First-principles data

Calculations on the Ru₇B₃ (213̄1) surface (P6₃mc) with DFT (PBEsol) yield a surface energy σ of 3.0 J/m2. Calculations on the ZnAu₂O₄ (001) surface (I4₁/amd) with r²SCAN+U+rVV10 (remark: may be polar) yield a surface energy σ of 1.0 J/m2. With r2SCAN meta-GGA, we obtain for the La₃AuO (031) surface (Pnma) a surface energy σ of 0.9 J/m2. With r2SCAN meta-GGA, we obtain for the PrScS₃ (101) surface (Pnma) a surface energy σ of 0.8 J/m2. Calculations on the Sc₃SnN (110) surface (Pm3̄m) with r2SCAN meta-GGA yield a surface energy σ of 1.5 J/m2. Calculations on the (111) surface of YAl2 (Fd-3m) with r2SCAN meta-GGA yield a surface energy σ of 1.4 J/m2. Calculations on the Ba₂Ti₃O₈ (311̄) surface (C2/m) with r2SCAN meta-GGA yield a surface energy σ of 0.4 J/m2. With r2SCAN meta-GGA, we obtain for the Al₄ZrO₈ (001) surface (C2/m) a surface energy σ of 1.2 J/m2. With r²SCAN+rVV10, we obtain for the RbPdCd₃ (010) surface (Imma) a surface energy σ of 0.6 J/m2. Calculations on the (100) surface of Cs2NaSbCl6 double perovskite (Fm-3m) with r²SCAN+rVV10 yield a surface energy σ of 0.2 J/m2. Calculations on the PrAuPb (0001) surface (P6₃/mmc) with r2SCAN meta-GGA (remark: perhaps lowered by a distortion) yield a surface energy σ of 0.8 J/m2. Calculations on the Sr₂NiGe₃ (010) surface (Fmmm) (NSP calculation) with DFT (PBEsol) yield a surface energy σ of 1.1 J/m2. Calculations on the LaMoGe₃ (112̄0) surface (P6₃/mmc) with r2SCAN meta-GGA yield a surface energy σ of 1.1 J/m2. With r2SCAN meta-GGA, we obtain for the (111) surface of Cu2O (Pn-3m) a surface energy σ of 0.8 J/m2. With r2SCAN meta-GGA, we obtain for the TiPd₂Cu (111) surface (I4/mmm) a surface energy σ of 2.1 J/m2. Calculations on the Li₂SnSiS₄ (110) surface (I4̄2m) with r2SCAN meta-GGA yield a surface energy σ of 0.3 J/m2.